Calculated properties

Crystal; Space group; Theory; Result
Co1 Cu1 Ga3; #156; DFT-PBE; "density of states within about 0.2 eV of the Fermi level 0.300 states/eV per atom; Drude plasma energy (mean over directions) 4.547 eV; Drude plasma energy (in the basal plane) 4.987 eV; Drude plasma energy (along c) 3.504 eV; resistivity times mean free path, ρλ (mean over directions) 15.88 10⁻¹⁶ Ω m²; resistivity times mean free path, ρλ (in the basal plane) 13.31 10⁻¹⁶ Ω m²"
Ge1 I3 Tl1; #63; DFT (LDA); mean electron mass 0.27 m_e